Computed values

Calculations on an O atom (bonded to 1 In and 3 Zn; 3.75 Å from the defect) at an O vacancy (charge 0; the missing O was bonded to 1 In, 1 Ga and 1 Zn; nearest metals Ga at 1.5 Å, In at 1.9 Å, Zn at 3.0 Å, Zn at 3.4 Å and Zn at 3.7 Å) in low-density amorphous InGaZnO4 (5.24 g/cm³) with HSE06 on r2SCAN geometries (remark: such values missed their lab check; a learned potential made the glass) yield a quadrupole coupling C_Q of ¹⁷O of 2.16 MHz.